First-principles data

When monoclinic Mn₂LiNa₃O₆ (space group C2/m, monoclinic) is calculated with r2SCAN+U, the volume is 9.7 Å^3/atom.

We ran r²SCAN on tetragonal Zr₂As (space group I4/mmm, tetragonal) and found that its volume is 19.7 Å^3/atom.

We ran r2SCAN+rVV10 on SrEu2SbBr3 (space group P4/mmm) and found that its volume is 35.9 Å^3/atom.

When hexagonal NiCuO₂ (space group P6₃/mmc, hexagonal) is calculated with r2SCAN+U, the volume is 10.5 Å^3/atom.